Calculated properties

Within LDA, tetragonal IrHf2(100) surface (I4/mmm, tetragonal) (film 4.9 angstroms in thickness) is found to have an electronic DOS in a window of about ±0.2 eV centered on the Fermi energy of 1.279 states/eV per atom.